| compound | symmetry | case | theory | remark | result |
|---|---|---|---|---|---|
| Si(111) bearing one F per top Si atom, following adsorption of 1.7 F per nm² | - | removal of one surface atom as SiF4(g), 1.15 nm² cell | RPBE//r2SCAN+rVV10 | not checked against measurements; a rebuilt layer, which a real surface needn't reach; an upper bound; its electronic state is in doubt | energy required for removal at the least strongly held site found, any ligands being taken from the surface 0.48 eV |
| antiferrodistortive strontium titanium trioxide | - | Al_Ti-H_i, charge 0, atom: Sr with 1 H at 2.40 Å and 12 O at 2.57 to 3.00 Å, 2.4 Å from the defect | r2SCAN ΔSCF | such values missed their lab check, which had only other elements | Sr 3d core-level binding energy shift from the defect-free crystal -0.06 eV; initial-state component of the strontium 3d XPS chemical shift, referenced to the defect-free host -0.02 eV; screening contribution to the Sr 3d binding-energy shift with respect to the pristine crystal -0.04 eV |
| SiCl4(ads) → SiCl3(ads) + Cl(ads) over Cl-precovered (6.8 per nm²) Co/Si-terminated CoSi(100) | - | 1.17 nm² cell | harmonic transition-state theory on RPBE//rev-vdW-DF2 | the surface itself rearranges; the layer rearranges into a higher form than its reference, and a lower one may exist; DFT didn't follow the whole path; may be too fast, as any rise to the separated fragments isn't counted | log10 γ (reaction probability per gas-phase collision with the surface, no blocking by the layer, 300 °C) -36.1 |
| amorphous indium gallium zinc oxide with an atomic ratio of In:Ga:Zn = 2:3:1 | - | Ga atom (bonded to 6 O at 1.92 to 2.26 Å), defect-free, quenched sample 4 | r2SCAN with semicore states | such values missed their lab check; a learned potential made the glass; the sign means little, as η is near 1 | ⁷¹Ga C_Q 12.3 MHz |
| clean (111) surface of iridium | - | band of the bend of CH bonded to two C and Ru (mixed with the C-C stretch of CH bonded to two C and Ru; the 3rd highest in wavenumber of 5 such; 5 modes per cell) at the reacting site after the step Ru(EtCp)2 → C14H17Ru* + H* (Ru(EtCp)2 dissociates at a C-H bond of an ethyl's CH3), 1.0 nm² cell | r2SCAN+rVV10 | not checked against measurements; the product may have lower forms | infrared intensity per cell for polarization perpendicular to the surface 3.3 km/mol |
| wurtzite gallium mononitride | P63mc | Mn_Ga-N_i, charge 0, spin 5/2, about C1 symmetry, nucleus: N with 1 N at 1.30 Å, 2 Ga at 1.96 to 1.98 Å and 1 Mn at 2.01 Å, part of the defect, 2.01 Å from the atom with the most spin | HSE | a state with opposed spins is lower; not HSE06's ground state | p contribution to the site's PAW-sphere spin magnetisation 0.057 electrons |
| solution-phase equilibrium [Sc(C6H5O2)(H2O)6]²⁺ ⇌ [Sc(C6H4O2)(H2O)4]⁺ + H⁺ + 2 H2O (solvent: water) | - | ligand, in any protonation state: catecholate | r2SCAN-D4/SMD//B3LYP-D4 with 12 explicit outer waters | the same calculation in ωB97M-V/SMD missed its lab check; the method's mean absolute error on like measurements is 2.6 log units | −log K_a at 25 °C -5.6 |
| isolated HfO2(011) slab of 5 cation layers cleaved from the bulk polar orthorhombic Pmn21 phase | - | indexed on a 3.4 × 5.1 × 3.8 Å cell, at -1.5% biaxial strain, bare, faces named by its polarization as cut | r2SCAN on r2SCAN+rVV10 geometries | not checked against measurements | ΔE_bulk of the parent crystal at the same strain vs. the strain-free m-phase (P21/c) 149.4 meV per cation |
| rocksalt SrO with 4 Sr replaced by Mg in a supercell of 16 formula units | - | one quasi-random cell, stress-free, space group P1, pseudocubic axes a ≤ b ≤ c | PBEsol on r2SCAN+rVV10 geometries | this method missed its lab check | ion-clamped dielectric constant in the a direction 3.82; b-axis optical permittivity 3.82; clamped-ion dielectric constant in the c direction 3.82 |
| alpha-Al2O3 | R-3c | C on Al's site next to Ga on Al's site, charge 0, spin 1/2, about C1 symmetry, nucleus: C with 3 O at 1.38 to 1.39 Å, part of the defect and with the most spin | HSE | this charge is never the stable one | smallest-magnitude principal value of the ¹³C hyperfine tensor 288 MHz; ¹³C hyperfine principal value A_2 (intermediate in magnitude) 288 MHz; ¹³C hyperfine principal value A_zz (largest in magnitude) 527 MHz; core-polarization correction to the ¹³C Fermi-contact hyperfine coupling -87.8 MHz |
| proton dissociation step [Co(C2H7O7P2)(H2O)4]^2+ <=> [Co(C2H6O7P2)(H2O)4]^+ + H^+ in water | - | ligand, in any protonation state: 1-hydroxyethane-1,1-diphosphonate | ωB97M-V/C-PCM//B3LYP-D4 with no outer waters and a literature proton hydration energy | the same calculation in ωB97M-V/SMD missed its lab check | −log K_a at 25 °C -12.3 |
| conversion of adsorbed HCOOH to adsorbed CHOH plus adsorbed oxygen on Ru(0001) covered beforehand by 0.6 p-cymene per nm² | - | 1.59 nm² cell, cymene: p-cymene | harmonic transition-state theory on optB88-vdW//rev-vdW-DF2 | the same calculation in rev-vdW-DF2 missed its lab check on clean surfaces' barriers | log10 of the forward rate constant in s⁻¹ at 200 °C 6.5; log10 of the forward rate constant in s⁻¹ at 300 °C 7.5; log10 of the forward rate constant in s⁻¹ at 400 °C 8.2 |
| hydroxyl-terminated bixbyite Y2O3(111) with 3.1 bridging OH groups per square nanometer | - | C atom (in C2H5S; bonded to 3 H and C) of reacted EtSH (split into C2H5S (on Y) and H (on O)), coverage 0.52 per nm² | r2SCAN on r2SCAN+rVV10 geometries | other products may be lower | ground-state q_Bader(C) -0.01 e; Bader atomic charge q(C) in the core-hole final state, hole charge counted -1.10 e; Bader electrons gained by the adsorbate upon core-hole creation (overestimates the charge transfer) 0.14 |
| cubic ordered Mg0.25Zn0.75Se | P-43m | Si_Zn, an ordered alloy | r²SCAN | - | unpaired-spin count for q = +2 0.0; unpaired-spin count for q = +1 1; unpaired-spin count for q = 0 0.0 |
| zinc-blende GaAs | F-43m | Sn on Ga's site next to a vacancy of Ga, in its lowest form at each charge | DD-r2SCAN | - | (0/−1) acceptor level above the valence band 0.31 eV; ∂(ε(0/-1) − E_VBM)/∂P -12 meV/GPa; pressure coefficient of E_C − ε(0/-1) 126 meV/GPa |
| cubic OsAl | Pm-3m | freestanding [100]-oriented nanowire, 0.83 nm in diameter,, 12 atoms per repeat, as Al6Os6, 300 K, current along the wire | r²SCAN | not checked against measurements; magnetic here, unlike the bulk, perhaps spuriously; functionals differ widely on its moments; its moments gain little, and may vanish with more k-points | ballistic conductance at E − E_F = -0.2 eV 8.26 G₀; ballistic conductance at E − E_F = -0.1 eV 7.66 G₀; ballistic conductance at E − E_F = +0.1 eV 7.87 G₀; ballistic conductance at E − E_F = +0.2 eV 8.13 G₀ |
| bare tetragonal W2N(001), of the β-Mo2N type | - | ordered monolayer of the amine C6H7N (R-NH2 → RNH2*, R = phenyl), 3.64 molecules per nm², 2 per cell | rev-vdW-DF2 | not checked against measurements | substrate workfunction (WF) before SAM deposition 4.23 eV |
| gaseous Zn(NEt2)2 | - | name: bis(diethylamido)zinc | G0W0@ωB97X-D3(BJ)//ωB97X-D3(BJ) | not checked against measurements | binding energy of occupied level 20, counted from the highest, with levels of like energy grouped 19.5 eV; binding energy of occupied level 21, counted from the highest, with levels of like energy grouped 20.0 eV; binding energy of occupied level 22, counted from the highest, with levels of like energy grouped 22.8 eV; binding energy of occupied level 23, counted from the highest, with levels of like energy grouped 24.3 eV; binding energy of occupied level 24, counted from the highest, with levels of like energy grouped 27.0 eV |
| non-crystalline In-Ga oxide of metal composition In:Ga = 1:1 | - | In atom (bonded to 5 O; 3.95 Å from the defect) at interstitial H (charge -1; as H on metal; nearest metals Ga at 1.5 Å, Ga at 2.6 Å, Ga at 2.9 Å, In at 2.9 Å and Ga at 3.0 Å) | r²SCAN | such values missed their lab check, which had only other elements; a learned potential made the glass; usually not the lowest form at this charge; includes a lasting rearrangement of the glass | nuclear quadrupole interaction constant C_Q(¹¹⁵In) 184 MHz; quadrupolar asymmetry parameter η_Q 0.38 |
| β-Si3N4(0001) surface terminated with 6.0 NH2 and 6.0 NH per nm² | - | band of the Si-N stretch of NH2 bonded to Si (mixed with the motion of the slab's own bonds; 4 modes per cell) at the reacting site before the step N-H* + Hf(MeCp)2Me(OMe) → N-Hf(MeCp)2(OMe)* + CH4, 1.5 nm² cell | r2SCAN+rVV10 | - | average bond length for the stretching mode 1.728 Å; bond-parallel Cartesian force constant k_∥ between the two bonded atoms 20.2 eV/Å² |
| cubic Mo3Si (trimolybdenum silicide) | Pm-3n | Br bound to the Mo vacancy, Br next to 6 Mo and 3 Si | r²SCAN | not checked against measurements; the small cell strains the interstitial, raising its energy | E_b of interstitial Br to the vacancy (no ZPE, E_b > 0 for attraction) 7.27 eV; interstitial Br–vacancy binding energy including zero-point energy (positive = attractive) 7.29 eV |
| non-crystalline Ga-Zn oxide of metal composition Ga:Zn = 5:1 | - | 12 Zn atoms, defect-free, quenched sample 4 | r2SCAN with semicore states | such values missed their lab check; a learned potential made the glass | mean absolute C_Q(⁶⁷Zn) (all sites) 24.4 MHz; average magnitude of C_Q(⁶⁷Zn) for the 8 Zn atoms bonded to 4 O 25.5 MHz; average magnitude of C_Q(⁶⁷Zn) for the 3 Zn atoms bonded to 5 O 12.7 MHz |
| gaseous RhH(Me-amd)I(CO)2 | - | Me-amd: N,N'-dimethylacetamidinate | ωB97X-D3(BJ) | - | total dipole moment 4.21 D |
| 4H-SiC | P63mc | B on C's site next to Mg on Si's site, on the quasi-cubic site of C and the quasi-cubic site of Si, net spin 0 μB at charge -1 and 1 μB at charge -2, in a metastable form at charge -1 | HSE | such energies were too low in their lab check | classical (Franck-Condon) emission energy for radiative electron capture at charge -1 0.88 eV; vertical photoionization energy for electron emission from charge state -2 1.71 eV; vertical emission energy for radiative capture of a hole by the defect in charge state -2 1.43 eV; vertical optical ionization energy, hole to the valence band, initial charge state -1 2.26 eV |